Calculated properties

HSE06 run on Nb2Ni [Cmmm, no. 65], Amm2 site ordering finished: density of states within about 0.4 eV of the Fermi energy = 0.804 states/eV per atom
r²SCAN run on AuIn5Sb6 [C222, no. 21], at the lattice parameters of In5GaSb6 finished: density of states within about 0.4 eV of the Fermi energy = 0.384 states/eV per atom
r²SCAN run on AlC2Nb2Zr [P6_3/mmc, no. 194] finished: density of states within about 0.4 eV of the Fermi energy = 0.285 states/eV per atom
PBEsol run on As4Ca5Ga2 [Cmce, no. 64] finished: density of states within about 0.4 eV of the Fermi energy = 0.170 states/eV per atom
MS-PBEl run on AgCu2GaTe4 [Amm2, no. 38] finished: density of states within about 0.4 eV of the Fermi energy = 0.475 states/eV per atom
PBEsol run on vanadium monosulfide [P6_3mc, no. 186], 90° spin spiral finished: density of states within about 0.4 eV of the Fermi energy = 0.919 states/eV per atom, maximum local spin moment = 1.963 μB, ΔE vs. the state converged from a ferromagnetic initial guess = -4.615 meV per V atom
HSE06 run on Sr2NiO3F [P4/nmm] finished: density of states within about 0.4 eV of the Fermi energy = 0.137 states/eV per atom, spin polarisation near the Fermi level = 43.07 %, maximum local spin moment = 0.887 μB
optB86b-vdW run on HfIn2Ru8Sc5 [P2/m, no. 10] finished: density of states within about 0.4 eV of the Fermi energy = 0.839 states/eV per atom
r²SCAN run on HfIr4TiZn2 [I-4m2, no. 119], biaxially strained by +0.8% in the (001) plane finished: density of states within about 0.4 eV of the Fermi energy = 0.370 states/eV per atom, energy relative to the unstrained structure = 1.158 meV per atom, mean biaxial stress (tension positive) = 1.859 GPa
r²SCAN run on AlN2Ti3 [P6_3/mmc, no. 194] finished: density of states within about 0.4 eV of the Fermi energy = 0.439 states/eV per atom, modulus of rigidity (Hill average) = 136.1 GPa, Young's modulus (Voigt–Reuss–Hill average) = 330.5 GPa, elastic stiffness coefficient c11 = 371.3 GPa, elastic stiffness coefficient c12 = 93.81 GPa, elastic stiffness coefficient c13 = 112.8 GPa
r²SCAN run on Ga3PdSr2 [Fmmm, no. 69] finished: density of states within about 0.4 eV of the Fermi energy = 0.595 states/eV per atom
PBEsol run on B12Ti [Fm-3m, no. 225], at the lattice parameters of HfB12 finished: density of states within about 0.4 eV of the Fermi energy = 0.144 states/eV per atom, modulus of rigidity (Hill average) = 177.9 GPa, Young's modulus (Voigt–Reuss–Hill average) = 420.6 GPa, elastic stiffness coefficient c11 = 371.2 GPa, elastic stiffness coefficient c12 = 144.8 GPa, elastic stiffness coefficient c44 = 241.0 GPa
BLYP run on As5La6P [C2/m, no. 12], applied [001]–[010] shear of +4.5% finished: density of states within about 0.4 eV of the Fermi energy = 0.141 states/eV per atom
LDA (VWN) run on CoSiTi [Pnma, no. 62], uniaxial strain ∥ [100]: +1% finished: density of states within about 0.4 eV of the Fermi energy = 0.766 states/eV per atom
rev-vdW-DF2 run on Pt2Se5Te3Zr2 [P3m1, no. 156], biaxially strained by -2.4% in the (0001) plane finished: density of states within about 0.4 eV of the Fermi energy = 0.330 states/eV per atom, energy relative to the unstrained structure = 12.12 meV per atom, mean biaxial stress (tension positive) = -3.221 GPa
PBEsol run on Fe2Ge3La2Si [Cm, no. 8] finished: density of states within about 0.4 eV of the Fermi energy = 0.600 states/eV per atom, energy relative to the Pm ordering = 31.27 meV per atom
BEEF-vdW run on ordered Hf0.75Zr0.25Ru [C2/m, no. 12] finished: density of states within about 0.4 eV of the Fermi energy = 0.313 states/eV per atom
rev-vdW-DF2 run on C12H12Cl4AgN2 [P-1, no. 2] (remark: doubtful: a missing or small moment may come from starting with too little spin, or none) finished: density of states within about 0.4 eV of the Fermi energy = 0.083 states/eV per atom
r²SCAN run on tin ditelluride [Fd-3m, no. 227] finished: density of states within about 0.4 eV of the Fermi energy = 0.572 states/eV per atom, modulus of rigidity (Hill average) = 11.05 GPa, Young's modulus (Voigt–Reuss–Hill average) = 28.79 GPa, elastic stiffness coefficient c11 = 38.27 GPa, elastic stiffness coefficient c12 = 17.37 GPa, elastic stiffness coefficient c44 = 11.47 GPa
PBEsol run on Al3Mn [P4_2/mnm, no. 136] finished: density of states within about 0.4 eV of the Fermi energy = 0.393 states/eV per atom, spin polarisation near the Fermi level = 28.14 %, maximum local spin moment = 0.959 μB
r²SCAN run on Cu4Ru2NiAl9 [P4mm] finished: density of states within about 0.4 eV of the Fermi energy = 0.268 states/eV per atom, modulus of rigidity (Hill average) = 44.26 GPa, Young's modulus (Voigt–Reuss–Hill average) = 120.7 GPa, elastic stiffness coefficient c11 = 257.4 GPa, elastic stiffness coefficient c12 = 64.30 GPa, elastic stiffness coefficient c13 = 129.9 GPa
PBEsol run on MnPt5 [Amm2, no. 38] finished: density of states within about 0.4 eV of the Fermi energy = 1.197 states/eV per atom, maximum local spin moment = 3.697 μB
optB88-vdW run on IrSiTi [Pnma, no. 62], uniaxial strain ∥ [001]: +1% finished: density of states within about 0.4 eV of the Fermi energy = 0.662 states/eV per atom
PBEsol run on AlAu2Pd3 [Cmmm, no. 65], biaxially strained by -3% in the (001) plane finished: density of states within about 0.4 eV of the Fermi energy = 0.341 states/eV per atom, energy relative to the unstrained structure = 8.623 meV per atom, mean biaxial stress (tension positive) = -3.280 GPa